Simulation summary

With PBEsol+DMFT at 600 K, we obtain for Sr2Mn2ZnP2O2 [I4/mmm] (double counting: following, kelvin: 600) a relative spectral weight of the magnetic ions at the poorer edge of that gap of 35 %. Calculations on Sr2MgMn2Bi2O2 [I4/mmm] (double counting: following, kelvin: 600) with PBEsol+DMFT at 600 K yield a relative spectral weight of the magnetic ions at the poorer edge of that gap of 16 %. With PBEsol+DMFT at 600 K, we obtain for NaCrGe2O6 pyroxene a relative spectral weight of the magnetic ions at the poorer edge of that gap of 75 %. Calculations on trimanganese tetraoxide (Mn3O4) [Pbcm] (double counting: following, kelvin: 600) with PBEsol+DMFT at 600 K yield a relative spectral weight of the magnetic ions at the poorer edge of that gap of 65 %. With PBEsol+DMFT at 600 K, we obtain for Sr4Fe4O11 [P4/mmm] (double counting: following, kelvin: 600) a relative spectral weight of the magnetic ions at the poorer edge of that gap of 25 %. Calculations on TiHCl2 [C2/m] (double counting: following, kelvin: 600) with PBEsol+DMFT at 600 K yield a relative spectral weight of the magnetic ions at the poorer edge of that gap of 0.0 %. Calculations on ferroferric oxide (Fe3O4) [Imma] (double counting: following, kelvin: 600) with PBEsol+DMFT at 600 K yield a relative spectral weight of the magnetic ions at the poorer edge of that gap of 62 %. With PBEsol+DMFT at 600 K, we obtain for Sr2FeSnO6 [I4/m] (double counting: following, kelvin: 600) a relative spectral weight of the magnetic ions at the poorer edge of that gap of 40 %. Calculations on indium manganite (MnInO3) [P63/mmc] with PBEsol+DMFT at 600 K yield a relative spectral weight of the magnetic ions at the poorer edge of that gap of 67 %. With PBEsol+DMFT at 600 K, we obtain for manganese phosphorus triselenide (MnPSe3) [R-3] a relative spectral weight of the magnetic ions at the poorer edge of that gap of 7 %. With PBEsol+DMFT at 600 K, we obtain for Ra2NiRhO6 [Fm-3m] (double counting: following, kelvin: 600) a relative spectral weight of the magnetic ions at the poorer edge of that gap of 25 %. With PBEsol+DMFT at 600 K, we obtain for Na2CrO3 [C2/m] (double counting: following, kelvin: 600) a relative spectral weight of the magnetic ions at the poorer edge of that gap of 0.0 %. With PBEsol+DMFT at 600 K, we obtain for Sr2MnRuO6 [I4/m] (double counting: following, kelvin: 600) a relative spectral weight of the magnetic ions at the poorer edge of that gap of 12 %. Calculations on cubic spinel cadmium chromite with PBEsol+DMFT at 600 K yield a relative spectral weight of the magnetic ions at the poorer edge of that gap of 82 %. With PBEsol+DMFT at 600 K, we obtain for Mg2NiO2(BO3) [Pbam] (double counting: following, kelvin: 600) a relative spectral weight of the magnetic ions at the poorer edge of that gap of 0.0 %. With PBEsol+DMFT at 600 K, we obtain for LiTiP2S6 [C2] (double counting: following, kelvin: 600) a relative spectral weight of the magnetic ions at the poorer edge of that gap of 78 %.